Calculated properties

## Sc2ZrPd in P4/mmm, tetragonal, biaxially strained by +0.5% in the (001) plane
DFT (r2SCAN) results
mean Fermi velocity: 3.110 10⁵ m/s
energy relative to the unstrained cell: 0.436 meV/atom
mean in-plane stress, positive in tension: 0.649 GPa